When a thin (10-10)-oriented layer of GaZn2Y (approximately 7 Å thick, indexed in the ordered unit cell, with La on the outermost Y sites) is calculated with GGA-PBEsol, the E_vac − EF is 2.85 eV.
When a neutral Pd vacancy in YPd2Zn4 [P42/mnm] (28-atom cell, from the pure elements) is calculated with PET-OMat-S (machine-learned potential), the defect formation energy is 1.63 eV.
When BaSrGe [F-43m] is calculated with HSE, the lattice constant a is 7.886 Å, the ρ_calc is 4.030 g/cm³, the average distance from each atom to its closest neighbor is 3.415 Å and the mean Ge–neighbor distance (8 nearest neighbors) is 3.415 Å.
We ran r²SCAN on the (010) GaBiO3 surface [Pmc21] (t_film = 11.8 Å) and found that its surface energy is 1.12 J m⁻².
When V_Co× (next to 2 Co, 4 Fe, 4 Ni and 2 Pt) in Ni3PtCo2Fe2 [Pmm2] (32-atom host supercell) is calculated with r²SCAN, the average outward relaxation of the first-neighbor shell around the defect is -0.023 Å and the maximum atomic displacement in the host lattice is 0.076 Å.
When V_Y× (site 1 of 3) in Ag4Y3Mg [P4/mmm] (32-atom supercell, elemental reference states) is calculated with r²SCAN+SOC (remark: doubtful: it includes the strain energy of another functional's geometry), the defect formation energy is 1.80 eV.
When Cu_Ni in NiV7 [I4/mmm] (on 1 of 4 sublattice sites) is calculated with OFR2 (remark: doubtful: it includes the strain energy of another functional's geometry), the substitution energy is 0.85 eV.
We ran HLE17 on the (100) surface of Ti3PdAl2 [Cmmm] (7.6 Å film) and found that its density of states N(E) averaged over approximately EF ± 0.2 eV is 1.515 states/eV per atom.
When CrS2 [R3m] is calculated with rMGGAC, the hole effective mass (harmonic mean over directions) is 1.525 m0.
When the (010) Zn2NiSc3 surface [Cmmm] (t_film = 6.9 Å) is calculated with HSE, the calculated bandgap energy is 0.00 eV.
When the (101) In4ZnPd surface [P4/mmm] (t_film = 11.1 Å) is calculated with GGA-PBEsol, the density of states N(E) averaged over approximately EF ± 0.2 eV is 0.431 states/eV per atom.
When V_Ta× in MoTaHf2Si2 [Pmc21] (24-atom supercell, elemental reference states) is calculated with PET-OMAD-S (machine-learned potential), the defect formation energy is 2.99 eV.
We ran WC on a thin (110)-oriented layer of Pd2ScY (≈7 Å thick, Pd → Cu substitution at the outermost Pd sites) and found that its E_vac − EF is 2.68 eV.
When TiTaIn2 [P4/mmm] is calculated with r²SCAN, the density of states N(E) averaged over approximately EF ± 0.2 eV is 0.540 states/eV per atom and the mean carrier speed at the Fermi energy is 4.194 10⁵ m/s.
We ran r²SCAN on Fe_Ni in NiMgO2 [Pmmm] (on 1 of 8 sublattice sites) and found that its substitution energy is 0.06 eV.
We ran r²SCAN on the (11-20) Zn3Hg2SeTe4 surface [R3m] (t_film = 8.7 Å) and found that its E_vac − E_VBM is 5.43 eV.